First-principles data

1. YRh2Sn (I4/mmm), Al-on-Sn substitution (Al_Sn), 1 in 8: DFT (PBEsol) electronic density of states near the Fermi level (within about 0.4 eV) 0.419 states/eV per atom
2. zinc-blende CdS (F-43m), Fe-on-Cd substitution (Fe_Cd), 1 in 16: PBEsol+U net μ_spin per cell 4.029 μ_B, highest spin magnetic moment among all atomic sites 3.423 μ_B
3. CeNiAs (P-6m2), Al-on-As substitution (Al_As), 1 in 8: r2SCAN meta-GGA (remark: doubtful: it includes the strain energy of another functional's geometry) substitution energy 2.42 eV
4. Ga2Al3As3Sb2(100) surface (Imm2), 8.3 Å film: DFT-LDA IP 4.87 eV
5. KEuPdO3(100) surface (C2/m), 6.3 Å film: HISS IP 4.60 eV
6. Mo3VSe7Te (Cm), ultrathin sheet, 1 layer: HSEsol calculated E_gap 0.00 eV
7. Ge5S2SeTe2(010) surface (Cm), 7.9 Å film: HSE06 hybrid DFT (remark: doubtful: it includes the strain energy of another functional's geometry) specific surface energy 0.10 J/m2
8. Y2ScZr3N6 (C2/m): HSE06 hybrid DFT electronic density of states near the Fermi level (within about 0.4 eV) 0.217 states/eV per atom
9. Pb5SnSe6 (P2/m): HSE06 hybrid DFT calculated E_gap 0.43 eV
10. Sn2ZnO3 (Pmn2_1), ultrathin sheet, 1 layer: rVV10 EA 3.31 eV
11. D019 Ti3Sn (P63/mmc), Cu substituting for Sn, 1 in 6: DFT (PBEsol) substitution energy 1.58 eV
12. Na2BiInSe4 (P2/m), neutral Na-on-In antisite (Na_In), 32-atom cell: r2SCAN meta-GGA average outward movement of the atoms coordinating the defect site 0.188 Å, max. displacement of host atoms 0.203 Å